Calculated properties

formula	space group	case	method	remark	result
indium telluride In2Te3	I41md, no. 109	mobile holes (h⁺)	r2SCAN with spin–orbit coupling	-	maximum power factor divided by relaxation time at room temperature with a Seebeck coefficient magnitude of at least 100 μV/K 2.7 ×10¹⁰ W/(m K² s); maximum power factor divided by relaxation time at 600 K with a Seebeck coefficient magnitude of at least 100 μV/K 13 ×10¹⁰ W/(m K² s)
cubic GaAs	-	-	r2SCAN with spin–orbit coupling	The undoped crystal's own electrons and holes change the coefficient by 10 μV/K or more up to 10¹⁸ per cm³ at 900 K, and the second set's often at heavier doping and lower temperature too. Those values hang on the gap, and on giving electrons and holes the same relaxation time. r2SCAN usually makes a gap too narrow. HSE06 gives these bands a gap of 1.26 eV	600 K conductivity-to-relaxation-time ratio (undoped) 0.00077 ×10¹⁸ per Ω m s; 900 K conductivity-to-relaxation-time ratio (undoped) 0.023 ×10¹⁸ per Ω m s